Computed values

amorphous In-Ga mixed oxide with a molar In-to-Ga ratio of 1:5, H atom (neighbours Ga at 1.75 Å (which has 3 O); nearest O at 2.58 and 2.80 Å; H at 0.936 Å) at an O vacancy holding two H (charge +1; as H2; the missing O was bonded to 1 In and 2 Ga; nearest metals Ga at 1.9 Å, Ga at 2.2 Å, In at 2.4 Å, Ga at 3.3 Å and Ga at 3.6 Å) by DFT (r2SCAN) (remark: not checked against measurements; a learned potential made the glass; this form is never the stable one in HSE06) => ¹H isotropic hyperfine coupling constant 177 MHz, ¹H A-tensor principal value (smallest by absolute value) 158 MHz, ¹H A-tensor principal value (middle by absolute value) 158 MHz, largest-magnitude principal value of the ¹H hyperfine tensor 216 MHz
unimolecular decomposition of RhFCl$_2$(g) to RhFCl(g) and Cl(g) by B2GP-PLYP-D3(BJ)//ωB97X-D3(BJ) (remark: not checked against measurements) => D_0 2.00 eV
Ir atom occupying an Ta site in amorphous Cu$_{50}$Ta$_{50}$, averaged over sites by PBEsol on r2SCAN geometries (remark: not checked against measurements; a learned potential made the glass; only 2 sites gave a value) => ΔE$_{sub}$, reference: bulk Ir, bulk Ta -0.95 eV
gaseous MoBr2(CO)4⁺, doublet, cation of: dibromotetracarbonylmolybdenum by ωB97X-D3(BJ) => Mo(center)–Br(ligand) distance 2.393 angstrom, Mo(center)–C(ligand) distance 2.152 angstrom, Br-Mo-Br bond angle 180 deg, Br–Mo–C angle 90 deg, smallest angle between two Mo–C bonds at the same Mo atom 86 deg, θ$_{max}$(C–Mo–C) 180 deg
sinoite (N$_2$OSi$_2$), point defect Ti$_{i}$ by DFT (r2SCAN) => shortest Ti–O separation, defect charge +3 2.07 angstrom, shortest Ti–O separation, defect charge +2 2.18 angstrom, shortest Ti–O separation, defect charge +1 2.23 angstrom, shortest Ti–N separation, defect charge -1 2.28 angstrom, shortest Ti–O separation, defect charge -3 1.94 angstrom
Ta (Im$\bar{3}$m), interstitial fluorine diffusion, HF and H$_2$ partial pressures of 1 bar each, dilute-solution approximation, compound formation neglected by RPBE + harmonic transition-state theory on rescaled r2SCAN geometries and vibrations (remark: not checked against measurements) => log10 P (permeability in atoms/m/s, T = 100 °C) -10.0, log10 P (permeability in atoms/m/s, T = 400 °C) 2.3, log10 P (permeability in atoms/m/s, T = 800 °C) 8.1
aqueous reaction Si(NHSiH$_3$)$_2$(OH)-NHSiH$_3$ + F⁻ + NH$_4$⁺ (Si–N cleavage, silicon nitride cluster model), 1 M pre-complexed etchant, +3 explicit H2O, associative route by LC-ωPBE-D3(BJ)/SMD//B3LYP-D4 (remark: this method missed its lab check) => Gibbs energy change ΔG for forming the prereaction complex from the separated reactants at 25 °C 14.3 kJ mol⁻¹, Gibbs free energy of the first transition state (Si-F bond formation) relative to the separated reactants at 25 °C 84.0 kJ mol⁻¹, ΔG$_{IM}$ relative to the sum of the isolated reactants (adduct intermediate, T = 25 °C) 30.2 kJ mol⁻¹, ΔG$_{TS2}$ relative to the free reactants (Si-N breaking, T = 25 °C) 36.6 kJ mol⁻¹, Gibbs energy ΔG of the post-reactive complex relative to the reactants at infinite separation (25 °C) 6.9 kJ mol⁻¹
the reaction Ru(acac)3(g) + 3/2 CH3CH(CH3)OH(g) → Ru(s) + 3/2 CH3C(CH3)O(g) + 6 C2H4(g) + 3 CO2(g), acac: acetylacetonate by ωB97M-V with measured sublimation enthalpies (remark: this method missed its lab check) => ΔH$_r$ at 298 K 3.01 eV